Simulation summary

Formula  Space group  Theory  Remark  Mean electron effective mass [electron masses]
CsRbLiGaH6  P3m1  mBEEF  -  0.44
Mg3Zn3S2Se4  Cm, monoclinic  DFT-r2SCAN  -  0.19
InGaAl2P3Sb  Cm, monoclinic  DFT (LDA)  -  0.23
Ga2Al3N5  R3m, rhombohedral  LAK  -  0.27
Li2MgCl2Br2  Cmmm  DFT-PBEsol  -  0.33
LiHg2AlSe4  I-4, tetragonal  DFT-r2SCAN  -  0.16
KHBr2  R-3m, rhombohedral  vdW-DF2  doubtful: it relaxed to a cell whose proportions differ from the given one's by over 8%  0.37
Li2ScGaTe4  I-4, tetragonal  SCAN+rVV10  -  0.59
Lu2Tl2SSe3  P3m1, trigonal  DFT-r2SCAN  -  0.38
H5NCl2  Imm2, orthorhombic  r²SCAN+D3(BJ)  -  0.46
BaMg2AsBi  P3m1  DFT-PBEsol  -  0.09
ScGaAl2N4  P-42m, tetragonal  DFT-PBEsol  -  0.31